Computed values

RbAuH₄ in No. 15 | r²SCAN | mean Bader atomic volume of rubidium: 28.6 Å^3 | mean Bader atomic volume of gold: 30.7 Å^3 | mean Bader atomic volume of hydrogen: 10.9 Å^3
SO₂Cl₂ in No. 43 | r2SCAN+rVV10 | mean Bader atomic volume of sulfur: 6.6 Å^3 | mean Bader atomic volume of chlorine: 29.5 Å^3 | mean Bader atomic volume of oxygen: 18.6 Å^3
WPdPt₄ in No. 47 | r²SCAN | mean Bader atomic volume of tungsten: 12.7 Å^3 | mean Bader atomic volume of palladium: 14.2 Å^3 | mean Bader atomic volume of platinum: 16.1 Å^3
BaCaSnCl₆ in No. 163 | r2SCAN+rVV10 | mean Bader atomic volume of barium: 28.4 Å^3 | mean Bader atomic volume of calcium: 13.1 Å^3 | mean Bader atomic volume of tin: 22.2 Å^3 | mean Bader atomic volume of chlorine: 36.4 Å^3
KLiCdSe₂ in No. 156 | r2SCAN+rVV10 | mean Bader atomic volume of potassium: 21.2 Å^3 | mean Bader atomic volume of lithium: 3.9 Å^3 | mean Bader atomic volume of cadmium: 22.2 Å^3 | mean Bader atomic volume of selenium: 40.6 Å^3
Y₃Zr₂Sb₃ in No. 193 | r2SCAN+rVV10 | mean Bader atomic volume of yttrium: 20.0 Å^3 | mean Bader atomic volume of zirconium: 18.4 Å^3 | mean Bader atomic volume of antimony: 34.4 Å^3
Pt₉ZnGa₂ in No. 123 | r²SCAN | mean Bader atomic volume of platinum: 16.5 Å^3 | mean Bader atomic volume of zinc: 9.7 Å^3 | mean Bader atomic volume of gallium: 10.2 Å^3
AuAlTe₂ in No. 84 | r2SCAN+rVV10 | mean Bader atomic volume of gold: 33.0 Å^3 | mean Bader atomic volume of aluminum: 8.2 Å^3 | mean Bader atomic volume of tellurium: 45.5 Å^3
Rb₂(OH)Br in No. 11 | r2SCAN+rVV10 | mean Bader atomic volume of rubidium: 28.4 Å^3 | mean Bader atomic volume of oxygen: 20.9 Å^3 | mean Bader atomic volume of hydrogen: 4.1 Å^3 | mean Bader atomic volume of bromine: 45.0 Å^3
Ti₃V₂As₃ in No. 193 | r²SCAN | mean Bader atomic volume of titanium: 11.8 Å^3 | mean Bader atomic volume of vanadium: 10.8 Å^3 | mean Bader atomic volume of arsenic: 20.8 Å^3
TlBaSBr in No. 160 | r2SCAN+rVV10 | mean Bader atomic volume of thallium: 35.8 Å^3 | mean Bader atomic volume of barium: 27.3 Å^3 | mean Bader atomic volume of sulfur: 34.3 Å^3 | mean Bader atomic volume of bromine: 42.0 Å^3
YPd₂Cu₂Ag in No. 44 | r²SCAN | mean Bader atomic volume of yttrium: 14.3 Å^3 | mean Bader atomic volume of palladium: 18.2 Å^3 | mean Bader atomic volume of copper: 13.5 Å^3 | mean Bader atomic volume of silver: 19.1 Å^3
ScPtZn₄ in No. 51 | r²SCAN | mean Bader atomic volume of scandium: 12.2 Å^3 | mean Bader atomic volume of platinum: 22.3 Å^3 | mean Bader atomic volume of zinc: 16.0 Å^3
Ti₂Co₆C in No. 225 | r²SCAN | mean Bader atomic volume of titanium: 8.9 Å^3 | mean Bader atomic volume of cobalt: 11.6 Å^3 | mean Bader atomic volume of carbon: 7.5 Å^3
FePd5Zn4 in P4/mmm | r²SCAN | mean Bader atomic volume of iron: 10.9 Å^3 | mean Bader atomic volume of palladium: 16.7 Å^3 | mean Bader atomic volume of zinc: 11.2 Å^3
Ca4Ag3Au2 in P-3m1 | r²SCAN | mean Bader atomic volume of calcium: 14.7 Å^3 | mean Bader atomic volume of silver: 28.7 Å^3 | mean Bader atomic volume of gold: 35.2 Å^3